Computed values

CsRbSn2O3 [R-3m, No. 166] / GGA-PBEsol / heat of formation -1.46 eV/atom
TiIr7 [Fm-3m, No. 225] / r²SCAN / heat of formation -0.41 eV/atom
Ti4PAsBiSb [P2/m] / r²SCAN / heat of formation -0.76 eV/atom
AlYZn4 [P6/mmm] / MS2 / heat of formation -0.30 eV/atom
ZnGa2SSe3 [P1, No. 1] / GGA-PBEsol / heat of formation -0.65 eV/atom
In2GaAsP2 [Imm2, No. 44] / r2SCAN+D3(BJ) (remark: doubtful: it includes the strain energy of another functional's geometry) / heat of formation -0.39 eV/atom
NbNiSi [I4/mmm] / LDA (remark: doubtful: it includes the strain energy of another functional's geometry) / heat of formation -0.74 eV/atom
V3Ni [Pm-3n] / HSE06 (remark: doubtful: it includes the strain energy of another functional's geometry) / heat of formation -0.13 eV/atom
Pb5S4Se [R-3m] / HSE06 / heat of formation -0.58 eV/atom
HfZrMoIr [F-43m, No. 216] / HSE06 / heat of formation -0.64 eV/atom
MgGaTlSe2Te2 [C2, No. 5] / LDA / heat of formation -0.47 eV/atom
Sr2CaSSe2 [C2/c, No. 15] / GGA-PBEsol / heat of formation -2.10 eV/atom